Computed values

compound & symmetry & case & method & remark & result \\
\hline
non-crystalline Ga-Zn oxide of metal composition Ga:Zn = 1:1 & - & Zn atom (neighbours O at 1.95, 2.00 and 2.00 Å; H at 1.73 Å; nearest metal Ga at 2.93 Å; 1.73 Å from the defect) at an O vacancy holding one H (charge +1; as H on metal; the missing O was bonded to 1 Ga and 3 Zn; nearest metals Zn at 1.7 Å, Zn at 2.0 Å, Ga at 2.1 Å, Zn at 2.9 Å and Ga at 3.4 Å) & HSE06 ΔSCF on r2SCAN geometries & not checked against measurements; a learned potential made the glass; without the cell's charged background, about 0.2 eV higher per unit of positive charge & Zn 2p core-level binding energy shift relative to the Zn average in the defect-free film 0.36 eV \\
bare m-HfO$_2$($\bar{1}$11) surface & - & Br atom (in Br3Si; bonded to Si, and to Hf of the surface; one of 2 alike) of reacted SiBr4 (split into Br3Si (on Hf and O) and Br (on Hf)), 0.76 nm⁻² coverage & r2SCAN on r2SCAN+rVV10 geometries & other products may be lower & ground-state Bader charge of Br -0.66 e; Bader charge on Br in the core-hole state, including the charge of the hole 0.05 e; core-hole-induced increase in the adsorbate's Bader electron count (overestimates CT) 0.15; difference between the highest and lowest initial-state Br 3d5/2 shifts of like atoms 0.07 eV \\
clean Ir(111) surface & - & C atom (bonded to 3 H and N) of intact adsorbed HNEtMe, 0.98 nm⁻² coverage & RPBE ΔSCF on r2SCAN+rVV10 geometries & not checked against measurements & core-level C 1s binding-energy shift (relative to C bonded to 3 H and N in gaseous HNEtMe, after adding the adsorbate-free surface's work function) -0.51 eV \\
the aqueous cleavage of the Si-N bond of Si(NH2)2(OH)-NHSiH3 (a cluster model of silicon nitride) by OH⁻ & - & 6 further explicit waters, etchant at 1 mol/L, associative path & ωB97M-V/C-PCM//B3LYP-D4 & this method missed its lab check; the change with temperature is unreliable; ωB97M-V's Si-N barriers are far below those from measured etch rates & log10 k (Eyring, per bond, k in s⁻¹, 80 °C, 1 M etchant) 2.4 \\
zincblende AlP & F$\bar{4}$3m & Al-site Re (Re$_{Al}$) & DD-RSH-CAM & spin-orbit coupling matters here, and is left out; less sure for a partly filled d or f shell & (2+/1+) defect level above the top of the valence band 0.45 eV; (2+/1+) defect level below the bottom of the conduction band 2.04 eV; (1+/0) defect level above the top of the valence band 1.03 eV; donor ionization energy (1+/0) 1.46 eV \\
NbSi$_2$ & P6$_2$22 & substrate-free layer, 2.2 nm thick, parallel to the (0001) plane, 10 atomic layers thick, [11$\bar{2}$0] transport at 300 K, states projected onto atom-centered spheres & DFT (r2SCAN) & - & ballistic conductance projected onto layer 1 from the top (Nb + Si), normalized to the total 20.2 %; ballistic conductance projected onto layer 2 from the top (Nb + Si), normalized to the total 12.9 %; ballistic conductance projected onto layer 3 from the top (Nb + Si), normalized to the total 6.8 %; ballistic conductance projected onto layer 4 from the top (Nb + Si), normalized to the total 7.1 %; ballistic conductance projected onto layer 5 from the top (Nb + Si), normalized to the total 7.3 %; ballistic conductance projected onto layer 6 from the top (Nb + Si), normalized to the total 5.8 % \\
amorphous In-Ga-Zn oxide (In:Ga:Zn = 1:3:2) & - & Ga atom (bonded to 4 O; 3.35 Å from the defect) at interstitial H (charge -1; as H on metal; nearest metals Ga at 1.6 Å, Zn at 2.3 Å, Zn at 2.4 Å, Ga at 2.7 Å and Zn at 3.1 Å) & DFT (r2SCAN) & such values missed their lab check; a learned potential made the glass; usually not the lowest form at this charge & ⁷¹Ga quadrupole coupling constant (C_Q) -8.6 MHz; electric field gradient asymmetry parameter 0.69 \\
Al2O3 on 4H-SiC(0001) & - & O atom (bonded to 3 Al at 1.80 to 1.87 Å; 2.6 Å from the defect's centre; 2.8 Å into the amorphous Al2O3 from the interface at the Si face (0001) of 4H-SiC) at interstitial H (charge -1; 2.8 Å into the amorphous Al2O3 from the interface at the Si face (0001) of 4H-SiC) in a stack & hybrid DFT (HSE06) & one small model of the interface; includes a wider rearrangement of the stack; atoms move off their sites & IAO partial charge on O in the ground state -0.89 e \\
ordered Ga$_{0.125}$Al$_{0.875}$N & Cm & Ga-site K (K$_{Ga}$), ordered phase of the alloy & hybrid DFT (HSE06) & - & full width at half maximum of the emission band at 300 K for electron capture at charge -1 0.64 eV \\
reaction Rh(C2H4)2(acac)* → Rh(CH3C(O)CHC(CH2)O)(C2H4)2* + H* on Rh(111) precovered with 15.9 Zn per nm² & - & 1.57 nm² cell, acac: acetylacetonate & harmonic transition-state theory on r2SCAN+rVV10//rev-vdW-DF2 & the same calculation in rev-vdW-DF2 missed its lab check on clean surfaces' barriers; the slab's lower magnetic state isn't used; may be too fast, as any rise to the separated fragments isn't counted & log10(k$_1$/s⁻¹), forward step, T = 200 °C -0.1; log10(k$_1$/s⁻¹), forward step, T = 300 °C 2.0; log10(k$_1$/s⁻¹), forward step, T = 400 °C 3.5; log10 of the reactive sticking coefficient at 300 °C -7.6 \\
amorphous Ga2O3 & - & O atom (bonded to 4 Ga; 2.59 Å from the defect) at an O vacancy holding two H (charge +2; as one H on metal and a hydroxyl; the missing O was bonded to 3 Ga; nearest metals Ga at 1.7 Å, Ga at 2.1 Å, Ga at 2.9 Å, Ga at 3.3 Å and Ga at 3.4 Å) & LAK on r2SCAN geometries & such values missed their lab check; a learned potential made the glass & ¹⁷O QCC (C_Q) 2.72 MHz \\
ScAl & Pm$\bar{3}$m & substrate-free layer, 3.02 nm thick, parallel to the (111) plane, conduction along [10$\bar{1}$] at 300 K, 31 layers of atoms, each face ending in aluminum & DFT (r2SCAN) & not checked against measurements & ballistic conductance per unit width G/W 9.45 G₀/nm; ballistic conductance per unit cross-sectional area 0.243 ×10¹⁵ S/m²; (G$_{bal}$/A)/(G$_{bal}$/A)_bulk 0.627; conductivity relative to bulk at the same constant relaxation time 0.430 \\
Si & - & substitutional Bi atom (Bi$_{Si}$), charge 0, spin 1/2, about Td symmetry, nucleus: Si with 4 Si at 2.36 Å, 5.91 Å from the atom with the most spin, mean of 24 alike & hybrid DFT (HSE06) & the cell is far too small for this state & Voronoi spin population of the atom 0.003 electrons; l = 0 projected spin population in the atom's PAW sphere 0.001 electrons \\
4H-SiC & - & O-P pair (O$_{i}$–P$_{C}$), 4H, quasi-cubic C site, q = 0, S = 1/2, approx. C1 symmetry & hybrid DFT (HSE06) & this charge is never the stable one; probably depends on the cell's size; sensitive to the k-mesh & combined contribution of all carbon atoms to the net spin magnetisation 0.28 electrons; combined contribution of all oxygen atoms to the net spin magnetisation 0.02 electrons; combined contribution of all phosphorus atoms to the net spin magnetisation 0.05 electrons; combined contribution of all silicon atoms to the net spin magnetisation 0.65 electrons \\
F at an interstitial site in low-density amorphous InGaZnO$_4$, ρ = 5.24 g cm⁻³ & - & charge: -1, species: fluoride, F neighbors: Zn 1.96 Å, Zn 2.01 Å & DFT (r2SCAN) & a learned potential made the glass & harmonic frequency of the defect's highest localized mode with the host clamped 401 1/cm; Bader charge on that F atom -0.78 e \\
HF$_2$⁻-induced Si-Si cleavage in water of the SiH$_2$-SiH$_2$ linkage in the cyclic a-Si model cluster SiH$_2$(SiH$_2$)$_5$ & - & associative pathway, 3 additional explicit waters, etchant concentration 1 mol/L & ωB97M-V/SMD//B3LYP-D4 & this method missed its lab check & relative Gibbs energy of the pre-reactive complex (25 °C, separated reactants as zero) 28.3 kJ/mol; ΔG$_{TS1}$ vs. isolated reactants (Si–F bond making plus 2 H transfers, T = 25 °C) 70.1 kJ/mol; Gibbs energy change from the separated reactants to the first intermediate (adduct) at 25 °C 57.5 kJ/mol; G$_{rel}$ of intermediate 2 after bond scission and attachment of a new group to the center (25 °C, reference: separated reactants) 85.2 kJ/mol; G(TS3, 2 H transfers) − ΣG(isolated reactants) at 25 °C 101.8 kJ/mol; relative free energy of the product complex (PC) at 25 °C, with the sum of the isolated reactants set to zero -61.3 kJ/mol \\
B-Nb2O5 & C2/c & Ag on Nb's site & r2SCAN with HSE06 band edges & less sure for a partly filled d or f shell; the host's gap is unsure & (2−/3−) defect level above the top of the valence band 2.09 eV; (2−/3−) defect level below the bottom of the conduction band 1.97 eV; (3−/4−) defect level above the top of the valence band 2.71 eV; (3−/4−) defect level below the bottom of the conduction band 1.35 eV \\
HfZrO4 & Pc & Mg on Hf's site next to Si on Hf's site, polar orthorhombic phase, Hf and Zr in alternate (001) planes, charge -1, spin 1/2, about C1 symmetry, nucleus: O with 1 Si at 1.60 Å and 1 Zr at 2.20 Å, 2.72 Å from the atom with the most spin & r2SCAN on HSE06 geometries & this charge is never the stable one; in a test radical the isotropic part was over 25% off the all-electron value & ¹⁷O isotropic hyperfine coupling constant -11.9 MHz; A$_{dip}$(¹⁷O) (A∥ = A$_{iso}$ + 2A_dip) -8.87 MHz \\
Sc- and H-doped o-ZrO$_2$ (Pca2₁), Sc on 3.12% of cation sites and H on 1.56% of anion sites & - & at zero stress, one Zr$_{31}$ScO$_{63}$H SQS realization, spatially uniform switching, roles of polar and spacer layers exchanged & HSE06 on r2SCAN+rVV10 geometries & not checked against measurements; the band's highest image may be no saddle; may be too low, as this method's own top may lie elsewhere; another path to the same state is lower & ΔE$_{sw}$ (switching barrier) 50.9 meV per formula unit \\
TiN(001)/a-Ta$_2$O$_5$/TiN(001) stack with 5.2 extra O atoms per nm² & - & added O atom (bonded to 2 Ti at 1.82 to 1.95 Å and 1 Ta at 2.18 Å; 1.8 Å into the amorphous Ta2O5 from the electrode's outer plane) at interstitial O (1.8 Å into the amorphous Ta2O5 from the electrode's outer plane) in a stack & PBEsol ΔSCF on r2SCAN geometries & atoms' shifts narrowly missed their lab check; one small model of the interface; includes a wider rearrangement of the stack; the oxide's binding energies are probably too high & O 1s XPS peak position in binding energy (E$_F$ = 0, calibrated to one measured peak) 530.02 eV \\
α-Al2O3 & R-3c & La on Al's site next to interstitial O, charge -1, spin 1/2, about C1 symmetry, nucleus: O with 2 Al at 1.85 Å, 1 O at 1.87 Å and 1 La at 2.44 Å, part of the defect and with the most spin & DD-PBE0 on HSE06 geometries & this charge is never the stable one & ¹⁷O isotropic hyperfine coupling constant -72.3 MHz; A$_{dip}$(¹⁷O) (A∥ = A$_{iso}$ + 2A_dip) -90.5 MHz; ¹⁷O nuclear quadrupole coupling e²Qq/h -6.63 MHz; Voronoi spin population of the atom 0.509 electrons \\
GaN & - & Li-Al pair (Li$_{Ga}$–Al$_{Ga}$), net magnetization 3 μB (q = +1), 2 μB (q = 0) & HISS & the same atoms are lower as another defect; the spin is unsure; such values missed their lab check & structural relaxation energy of the q = +1 state from the atomic positions of the q = 0 state 0.74 eV; Huang–Rhys S of the final charge state +1 after a vertical transition at the geometry of charge state 0 18; accepting-mode phonon energy ħΩ for charge state +1, along the +1/0 configuration coordinate 36 meV; structural relaxation energy of the q = 0 state from the atomic positions of the q = +1 state 0.83 eV; Huang–Rhys S of the final charge state 0 after a vertical transition at the geometry of charge state +1 18; accepting-mode phonon energy ħΩ for charge state 0, along the +1/0 configuration coordinate 41 meV \\
reaction [Cr(H$_2$O)$_6$]³⁺ + C$_2$H$_7$NO ⇌ [Cr(C$_2$H$_8$NO)(OH)(H$_2$O)$_4$]³⁺ + H$_2$O in aqueous solution & - & ligand, in any protonation state: ethanolamine & PBE0-D3(BJ)/SMD//B3LYP-D4 with no outer waters & the same calculation in ωB97M-V/SMD missed its lab check; the method's mean absolute error on like measurements is 10.0 log units & log K for binding at 25 °C 11.5 \\
reaction Si3H8* → SiH3SiH2* + SiH3* on Si-terminated PtSi(011) (axes b < a < c) precovered with 15.8 Si per nm² & - & slab cell with a surface area of 1.58 nm² & harmonic transition-state theory on optB88-vdW//rev-vdW-DF2 & the same calculation in rev-vdW-DF2 missed its lab check on clean surfaces' barriers; the search may have missed a lower arrangement of the layer & log10(k$_1$/s⁻¹), forward step, T = 200 °C 1.5; log10(k$_1$/s⁻¹), forward step, T = 300 °C 3.4; log10(k$_1$/s⁻¹), forward step, T = 400 °C 4.7; log10 of the reactive sticking coefficient at 300 °C -7.5 \\
Al diffusing along the (11$\bar{2}$2)[1$\bar{1}$00] STGB of hcp Ru & - & - & RPBE & the same calculation in r2SCAN missed its lab check & Q along [1$\bar{1}$00] (formation + migration) 3.83 eV; Q along [11$\bar{2}$$\bar{3}$] (formation + migration) 3.35 eV; minimum activation energy over directions, referenced to bulk diffusion -1.08 eV; difference between grain-boundary and bulk activation energies plus segregation energy (lowest-barrier direction) -1.38 eV \\
Ga3AlP4 & P-43m & Cr on Al's site, an ordered alloy & DD-RSH-CAM & less sure for a partly filled d or f shell; this method missed its lab check & (1+/0) defect level above the top of the valence band 0.13 eV; donor ionization energy (1+/0) 2.25 eV; acceptor ionization energy (0/1−) 0.98 eV; (0/1−) defect level below the bottom of the conduction band 1.40 eV \\
reconstructed hydroxylated tetragonal SrTiO$_3$(001) with SrO termination, μ2-OH bridging two Sr plus lattice OH, after substitution of 3.3 OH/nm² by F & - & 1.21 nm² slab cell & rev-vdW-DF2//r2SCAN+rVV10 & - & shift of the vacuum level from the unmodified surface, relative to the potential deep in the slab 1.15 eV \\
luzonite Ga3AlAs4 & P-43m & Rh on Al's site, an ordered alloy & DD-RSH-CAM & a lower state may be missing; a charge may not be stable; unreliable, as a larger cell changes the relaxation energy greatly & relaxation energy for electron capture in charge state +1 0.23 eV; average phonon energy for electron capture in charge state +1 18 meV \\
a shorted capacitor of polar (Pca21) Hf0.5Zr0.5O2 (001) between Ti-ended TiN(111) electrodes & - & 8 cation planes thick, ordered alloy, rock-salt TiN strained to fit the film, abrupt single-domain model, polarization counted from cubic fluorite, polarized from bottom to top, with one added H atom in the top electrode, one per 79 Å², neutral cell, planes counted from the interface that the polarization points away from & r2SCAN+rVV10 & not checked against measurements; the film became distorted at an interface & average Bader charge of the cations in cation plane 1 2.19 e; average Bader charge of the cations in cation plane 2 2.67 e; average Bader charge of the cations in cation plane 3 2.67 e; average Bader charge of the cations in cation plane 4 2.67 e; average Bader charge of the cations in cation plane 5 2.67 e; average Bader charge of the cations in cation plane 6 2.63 e \\
AuAl$_2$ & Fm$\bar{3}$m & Au-site La (La$_{Au}$), chemical potentials bounded by the elemental phases or spontaneous vacancy formation, competing compounds not considered & optB86b-vdW on r2SCAN geometries & not checked against measurements & defect formation energy of dissolved La, Au-rich chemical potentials, bulk La reference 3.56 eV; defect formation energy of dissolved La, Al-rich chemical potentials, bulk La reference 2.24 eV \\
non-crystalline Ga-Zn oxide of metal composition Ga:Zn = 2:1 & - & O vacancy (charge +1; the missing O was bonded to 2 Ga and 2 Zn; nearest metals Zn at 1.8 Å, Zn at 1.8 Å, Ga at 2.1 Å, Ga at 2.4 Å and Ga at 3.5 Å) & hybrid DFT (HSE06) & not checked against measurements; a learned potential made the glass & energy above the average of the two neighbouring charge states (positive values indicate a form that is never stable) 0.62 eV \\
oxygen-doped P6₃mc AlN with 1.39% substitution on the nitrogen sublattice (6.7×10²⁰ dopant atoms/cm³) & - & regularly spaced neutral dopants, constrained to the pristine r2SCAN cell, no SO coupling & TASK on r2SCAN geometries & not checked against measurements; the sampled k-points may miss some valleys & ε$_F$ − ε$_c$ for the undoped host with a jellium background at matched electron concentration 0.718 eV \\